cubic potassium calcium uranium sulfide (K$_4$CaU$_3$S$_{12}$) (space group Im-3m) was studied in r2SCAN+rVV10, where its mean net atomic charge of K from Bader analysis equals 0.87 e, its mean net atomic charge of Ca from Bader analysis equals 1.50 e, its mean net atomic charge of U from Bader analysis equals 2.17 e and its mean net atomic charge of S from Bader analysis equals -0.96 e.
SrYB12 (space group Fm-3m) was studied in r2SCAN meta-GGA, where its mean net atomic charge of Sr from Bader analysis equals 1.50 e, its mean net atomic charge of Y from Bader analysis equals 1.97 e and its mean net atomic charge of B from Bader analysis equals -0.29 e.